DFT results

BLYP run on IrAu [Pm-3m] finished: calculated band gap = 0.00 eV
DFT (LDA) run on Pb3SnTi2O9 [Cm], -1% uniaxial strain along [010] (remark: doubtful: the cell may not be fully relaxed) finished: calculated band gap = 2.23 eV
DFT (r2SCAN) run on NbSeI2, two-dimensional (2D) nanosheet finished: calculated band gap = 0.87 eV
DFT (PBE) run on BiSb3Te6, sheet finished: calculated band gap = 0.55 eV
rev-vdW-DF2 run on rhombohedral Ba2NiB6O12 [No. 148] finished: calculated band gap = 1.71 eV
AM05 run on trigonal Na2HgCl3 [No. 164] finished: calculated band gap = 0.00 eV
SCAN run on monoclinic Pd2IrPtGe4 [No. 6] finished: calculated band gap = 0.00 eV
PBE0@PBE run on W2SeTe3 [P-6m2], P3m1 order with 0% unlike pairs finished: calculated band gap = 1.40 eV
hybrid DFT (HSE06) run on SrHfO3 [Imma] finished: calculated band gap = 5.58 eV; vs lab value: SrHfO3 (cubic perovskite, Pm-3m): band gap 6.1 eV
LDA+U run on YPtBi [F-43m] finished: calculated band gap = 0.00 eV
PBE+D3(BJ) run on PbCdSSe [P3m1], on the lattice of PbZnSSe finished: calculated band gap = 0.23 eV
B3LYP run on ScBi2GaO6 [R3], -1% uniaxial strain along [0001] finished: calculated band gap = 4.65 eV
DFT (PBE) run on rhombohedral AlSc3O6 [No. 146], +3% uniaxial deformation along [0001], cell otherwise fixed finished: calculated band gap = 4.28 eV
GW (G0W0 from PBE) run on rhombohedral Zr2Co2PSb [No. 160] finished: calculated band gap = 1.33 eV
PW91 run on Ir3Ge7-type molybdenum antimonide, pressurized to 3 GPa finished: calculated band gap = 0.00 eV
DFT (PBEsol) run on monoclinic SnGe3Si2N8 [No. 6], +1.6% uniaxial deformation along [010], cell otherwise fixed finished: calculated band gap = 2.06 eV